Calculated properties

The band of the Si-O stretch of O bonded to Al and Si (mixed with the Al-O stretch of O bonded to Al and Si; one mode per cell) at the reacting site after the step Al-O-H* + HfCl4 → Al-O-HfCl3* + HCl (earlier: AlMe3 monomer binds at O-H and loses Me as CH4, then H2O replaces the grafted group's Me with OH, releasing CH4 (twice)) on α-cristobalite SiO2(101) slab bearing 4.9 single silanols (≡Si-OH) per square nanometer of surface (cell area 1.6 nm²) was studied in r²SCAN+rVV10 (remark: the product may have lower forms), where its mean bond length ⟨r⟩ of the stretching bonds equals 1.588 angstrom, its longitudinal Cartesian force constant between the bonded atoms equals 32.2 eV/Å² and its weight of the assigned motion in the band equals 71 %.
Within r²SCAN+rVV10, the band of the symmetric Mo-O stretch of O bonded to Mo and Rh (one mode per cell) at the reacting site before the step MoO2Cl* → MoO2* + Cl* (earlier: MoO2Cl2 dissociates at its bond to Cl) on uncovered (111) face of rhodium (cell area 1.0 nm²) is found to have a mean bond length ⟨r⟩ of the stretching bonds of 1.761 angstrom and a longitudinal Cartesian force constant between the bonded atoms of 31.4 eV/Å².